According to r2SCAN+U+rVV10, Ag2Cl4Mn [P-42m] has a ρ of 3.82 g/cm^3 and a decomposition energy ΔEd (compound minus competing phases) of 96 meV per atom.

According to GGA-PBE, Cs3NdTe3 [C2/m] (without spin polarization) has a ρ of 3.85 g/cm^3.

According to r²SCAN, As2BaFe [Imm2] has a ρ of 5.81 g/cm^3 and an energy of cohesion of 3.87 eV/atom.

According to r²SCAN, N6NbTh2V [R3] has a ρ of 9.09 g/cm^3, a decomposition energy ΔEd (compound minus competing phases) of 28 meV per atom and an energy of cohesion of 6.69 eV/atom.

According to GGA-PBE, cesium tetrachlorogallate [P4/nbm] has a ρ of 1.89 g/cm^3, a decomposition energy ΔEd (compound minus competing phases) of 21 meV per atom and an energy of cohesion of 3.07 eV/atom.

According to r2SCAN+rVV10, C8K6Mg5O24 [R-3] has a ρ of 2.88 g/cm^3, a decomposition energy ΔEd (compound minus competing phases) of 34 meV per atom and an energy of cohesion of 5.47 eV/atom.

According to r²SCAN, δ-vanadium nitride (without spin polarization) has a ρ of 6.26 g/cm^3, an energy of cohesion of 5.88 eV/atom and a total density of states (TDOS) at EF of 0.83 per eV per atom. Measurements on VN (NaCl type, Fm-3m) find a density of 6.102 g/cm³ (X-ray density). Measurements on VN (rock-salt, Fm-3m) find a cohesive energy of 6.25 eV per atom.

According to r²SCAN, Be7Cu2Te8 [Pm] has a ρ of 5.38 g/cm^3, a decomposition energy ΔEd (compound minus competing phases) of 57 meV per atom and an energy of cohesion of 3.43 eV/atom.